Computed values

r2SCAN meta-GGA run on hexagonal Ti₂AlN (P6₃/mmc, No. 194), bound Cl–vacancy pair, with the vacancy on the Ti site,, 3-fold Ti-coordinated Cl, one Al atom transferred from the Al to the Ti sublattice finished: Bader charge of Cl = -0.96 e, Bader volume of Cl = 19.8 Å³
r2SCAN+rVV10 run on Pd6 cluster on Ir(111), most stable three-dimensional or standing geometry finished: shortest Pd-Pd distance within the cluster = 2.57 Å, shortest distance to a surface Ir atom = 2.55 Å, net Bader charge on the cluster = -0.04 e, net Hirshfeld spin moment on the cluster = 0.0 μB, adhesion energy against the free cluster frozen in this shape (positive if bound) = 13.71 eV